With PBEsol, we obtain for Ag2GeS2Te [Cmc21] a ΔEf of -0.15 eV atom⁻¹.
Calculations on P at the N position (next to 4 Al) in ordered W0.5Mo0.5AlN2 [P3m1] (1 out of 16) with N12 yield a calculated energy gap between occupied and unoccupied states of 0.000 eV.